DFT results

Calculations on NaAg2AsO4(100) surface [I-42m, no. 121] (t_film = 4.9 Å) with LDA yield a computed bandgap of 0.93 eV.
Calculations on CaMg6Y2 intermetallic [P6/mmm, no. 191] with HSE06 yield a computed bandgap of 0.00 eV.
With HISS, we obtain for scandium zinc selenide (Sc6ZnSe5) [C2/m, no. 12] a computed bandgap of 0.00 eV.
Calculations on the (100) facet of ScZr2Au6 intermetallic [C2/m, no. 12] (t_film = 8.6 Å) with HSE06 yield a computed bandgap of 0.00 eV.
With r²SCAN, we obtain for barium indium arsenide (BaInAs) [Pnma, no. 62] a computed bandgap of 0.00 eV.
Calculations on a (11-20) film of Pd2AsTe (about 8 Å thick) with HSE12s yield a computed bandgap of 0.00 eV.
Calculations on the (11-20) facet of magnesium palladium antimonide (Mg2Pd3Sb) [P-3m1, no. 164] (t_film = 9.1 Å) with r²SCAN yield a computed bandgap of 0.00 eV.
Calculations on the (11-20) surface of MgYAu2Zn2 [P-3m1] (8.9 Å film) with HSEsol yield a computed bandgap of 0.00 eV.
With HSE06+D3(BJ), we obtain for a two-dimensional (2D) nanosheet of ZrSHBr [R3m, no. 160] (4 layers thick) (remark: doubtful: the run may have ended in a false, metastable or unconverged electronic or spin state) a computed bandgap of 0.54 eV.
Calculations on the (11-20) facet of gold indium tin antimonide (AuIn2Sn2Sb) [R-3m, no. 166] (t_film = 8.1 Å) with WC yield a computed bandgap of 0.00 eV.
Calculations on InGaAl4SbAs5 [Cm, no. 8] with HSE06 yield a computed bandgap of 1.25 eV.
With PBEsol, we obtain for the (11-20) facet of mercury bismuth arsenide (HgBiAs) [P3m1, no. 156] (t_film = 8.2 Å) a computed bandgap of 0.26 eV.
Calculations on the (010) facet of lanthanum scandium oxide (La3ScO6) [Amm2, no. 38] (t_film = 18.7 Å) with HSE06 yield a computed bandgap of 4.06 eV.
With HSE06, we obtain for MgCdSeTe(010) surface [Cc, no. 9] (t_film = 8.8 Å) a computed bandgap of 2.84 eV.
With PBEsol, we obtain for chromium indium aluminum carbide (Cr4InAlC2) [P-6m2, no. 187] a computed bandgap of 0.00 eV.
With HSE06, we obtain for the (110) surface of Ru3B [Cmcm] (13.3 Å film) a computed bandgap of 0.00 eV.
Calculations on Ga2Al3PSb2As2 [C2] with LDA yield a computed bandgap of 0.75 eV.
With rMS-RPBEl, we obtain for Cs2UI4Br2 [I4/mmm, no. 139] (remark: doubtful) a computed bandgap of 0.00 eV.
Calculations on gold tin antimonide (AuSn3Sb) [P21/c, no. 14] with HISS yield a computed bandgap of 0.00 eV.
With BLYP, we obtain for a film, in (110) orientation, of NbRhAl2 intermetallic (around 8 Å in thickness, indices relative to the ordered structure's axes) a computed bandgap of 0.00 eV.
With HSE06, we obtain for the (101) facet of Pt3Cu4 intermetallic [I4/mmm, no. 139] (t_film = 8.2 Å) a computed bandgap of 0.00 eV.
Calculations on SrBiCuS2Se [Cmcm, no. 63] with r²SCAN yield a computed bandgap of 1.53 eV.
Calculations on Mg4IrPtIn2 [P-6m2] with LDA yield a computed bandgap of 0.00 eV.
Calculations on the (100) facet of calcium hafnium vanadium oxide (CaHfV2O8) [I-4m2, no. 119] (t_film = 10.5 Å) with HSE06 yield a computed bandgap of 4.07 eV.
Calculations on the (100) surface of In5P3Sb2 [C2] (14.5 Å film) with HSE06 yield a computed bandgap of 1.39 eV.
With HSE12s, we obtain for yttrium nickel aluminum germanide (Y3NiAl3Ge2) [P-62m, no. 189] a computed bandgap of 0.00 eV.
Calculations on CmO [Fm-3m, no. 225] with LDA+U+SOC (remark: not the ground state; doubtful) yield a computed bandgap of 0.00 eV.
Calculations on Ta4VB6 [P2/m] with r²SCAN yield a computed bandgap of 0.00 eV.
Calculations on the (10-10) facet of magnesium gold arsenide (Mg4Au3As) [R-3m, no. 166] (t_film = 4.0 Å) with HSE06 yield a computed bandgap of 0.00 eV.
Calculations on IrRh2Zn [I-4m2] with HSE06 yield a computed bandgap of 0.00 eV.
With HSE06, we obtain for Ti3Sn intermetallic [I4/mmm, no. 139] a computed bandgap of 0.00 eV.
With r²SCAN, we obtain for the (101) facet of La2Cu2Ga intermetallic [P4/mbm, no. 127] (t_film = 5.2 Å) a computed bandgap of 0.00 eV.